Calculations on Sn_W (next to 6 Te) in W₂Mo₂STe₇ (P3m1) (1 out of 6) with DFT (PBEsol) (remark: doubtful: the moment doesn't fit the electron count, so bands are partly filled on this k-mesh) yield a total spin moment ms of the cell of 0.904 μB and a max. atomic spin moment ms of 0.352 μB.
With DFT (PBEsol), we obtain for Mg₃ZnS₃Te (Pm) an enthalpy of formation of -1.13 eV atom⁻¹.
With hybrid DFT (HSE06), we obtain for Ag4Al3 (R3m) (remark: doubtful) a D(E) averaged from about 0.2 eV below to about 0.2 eV above EF of 0.189 states/eV per atom.
Calculations on B₂S₂O₉ (C2) with PET-MAD-S 1.6+D3(BJ) (machine-learned potential) yield a cell volume per atom of 10.5 Å³/atom.